Calculated properties

A surface Hf atom (bonded to 6 O, and to O of the adsorbate; 1.8 Å below the adsorbate-free surface's top heavy atom; one of 2 alike) beside reacted acetic acid (split into C2H3O2 (on Hf) and H (on O)) on hydroxylated monoclinic HfO2(-111), with 2.3 terminal OH and 2.3 bridging OH per nm² (coverage 0.76 per nm²) was studied in PBEsol ΔSCF on r2SCAN+rVV10 geometries (remark: its lab check passed, but had no case like this; its calibration, in a metal, may not carry over; other products may be lower; less sure for a transition metal in a compound), where its core-level Hf 4f7/2 binding energy (from the vacuum level of the adsorbate-free surface, calibrated to one measured line) equals 21.09 eV. A Hf atom (in C2H8HfInO3; bonded to 3 O, and to 2 O of the surface) of the adsorbed product of the step Hf-O-H* + InMe3 → Hf-O-InMe2* + CH4 (earlier: HfCl4 binds at O-H and loses Cl as HCl, then H2O replaces the grafted group's Cl with OH, releasing HCl (three times)) on OH-terminated α-cristobalite SiO2(101) bearing 4.9 single Si–OH groups per square nanometer (θ = 0.61 nm⁻²) was studied in r2SCAN ΔSCF on r2SCAN+rVV10 geometries (remark: its lab check passed, but had no case like this; its calibration, in a metal, may not carry over; the product may have lower forms; less sure for a transition metal in a compound), where its core-level Hf 4f7/2 binding energy (from the vacuum level of the adsorbate-free surface, calibrated to one measured line) equals 22.48 eV.